First-principles data

When SbSe2S3F (P1) is calculated with r²SCAN+D3(BJ) (remark: doubtful), the electron effective mass m* is 0.82 m_e.